Calculations on neutral Va_Ru (next to 6 Ru, 7 Sc and 1 Ti) in Ru₆Sc₅Ti (Cmmm) (cell size N_atoms = 36) with DFT-PBEsol yield a density of states within about 0.4 eV of the Fermi level of 0.781 states/eV per atom.

Calculations on Se_O (3-fold site) in Ba₃O₆W (C2/m) (1 in every 24 substituted) with DFT-r2SCAN yield a lattice constant a of 10.46 Å, a lattice constant b of 6.015 Å, a lattice constant c of 6.521 Å, a mean distance from the doped site to its nearest neighbour of 2.745 Å and a change in volume per atom of 4.928 %.

Calculations on Zn_Au (next to 6 Au and 6 Cu) in Au₇Cu₂ (P3̄1m) (1 in every 21 substituted) with DFT-r2SCAN yield a substitution energy of -0.41 eV.

Calculations on the (110) surface of AgCd (Pm3̄m) (d_slab = 14.1 Å) with DFT (LDA) yield a surface energy of 0.98 J/m2.

Calculations on the (100) surface of CaGa₂N₄Si (I4̄2m) (d_slab = 9.8 Å) with TASK yield an ionization potential of 5.29 eV.

Calculations on Ba substituting for Sr (14-fold site) in Sr3CuSn3 (P-1) (1 in 12) with DFT-PBEsol yield a density of states within about 0.4 eV of the Fermi level of 0.387 states/eV per atom.

With vdW-DF-cx, we obtain for Ag substituting for Pd in Ti2Pd2Ni2InAl (P-4m2) (1 in 8) a density of states within about 0.4 eV of the Fermi level of 0.760 states/eV per atom.

With AM05, we obtain for Zn_Fe in FeLaO₆SnSr (Pc) (1 in every 4 substituted) (remark: not the ground state) a calculated gap between filled and empty levels of 0.000 eV.